Calculated properties

crystal  system  functional  remark  height-matched single-line IR intensity gained per simulation cell [km/mol]
Ru(0001)-(2×2)-O (hcp hollow, 1/4 ML)  gain peak (mostly the umbrella of CH3 bonded to Ru) in the infrared difference spectrum (after less before, reacting groups only, field normal to the surface, 20 cm-1 line width) of the step InMe3 → InMe2* + Me*, cell covering 1.0 square nanometres  r2SCAN+rVV10  not checked against measurements; the product may have lower forms  1.7
α-cristobalite SiO2(101) with 4.9 single silanols per nm²  gain peak (mostly the O-H stretch of hydrogen-bonded OH bonded to Si; the lower in wavenumber of 2 such) in the infrared difference spectrum (after less before, reacting groups only, field normal to the surface, 20 cm-1 line width) of the step Si-O-H* + HfCl4 → Si-O-HfCl3* + HCl (earlier: SiCl4 binds at O-H and loses Cl as HCl, then H2O replaces the grafted group's Cl with OH, releasing HCl (three times)), 1.6 nm² cell  r2SCAN+rVV10  not checked against measurements; the product may have lower forms  28